Computed values

We ran HSE on a F–Ge defect pair (F_i–Ge_Ga) in gallium nitride (GaN) (charge +1, spin 1/2, about C1 symmetry, nucleus: N with 4 Ga at 1.94 to 1.97 Å, 2.74 Å from the atom with the most spin) (remark: this charge is never the stable one) and found that its a_iso(¹⁴N) is 14.1 MHz, its axial part b of the ¹⁴N hyperfine interaction (A∥ = a_iso + 2b) is 4.20 MHz, its ¹⁴N nuclear quadrupole coupling constant is 0.24 MHz, its electric field gradient asymmetry parameter is 0.33, its integrated spin magnetization in the atom's Voronoi volume is 0.076 electrons and its net s-electron spin within the atom's projector augmented-wave sphere is 0.006 electrons.

When a Sc–Ge defect pair (Sc_Al–Ge_Al) in aluminum nitride (AlN) (charge 0, spin 1/2, about C1 symmetry, nucleus: N with 3 Al at 1.88 to 1.91 Å and 1 Ge at 1.93 Å, 1.93 Å from the atom with the most spin) is calculated with r2SCAN on HSE06 geometries (remark: this charge is never the stable one; in a test radical the isotropic part was over 25% off the all-electron value), the a_iso(¹⁴N) is 47.3 MHz and the axial part b of the ¹⁴N hyperfine interaction (A∥ = a_iso + 2b) is 3.67 MHz.